Computed values

orthorhombic SnNaScS₄ in #74 (with the lattice vectors of ScAgSnS₄) was studied in HISS, where its calculated direct gap Eg,dir equals 2.121 eV.

rhombohedral ordered PbS₀.₂Se₀.₂Te₀.₆ in #160 was studied in hybrid DFT (HSE06), where its calculated direct gap Eg,dir equals 1.591 eV.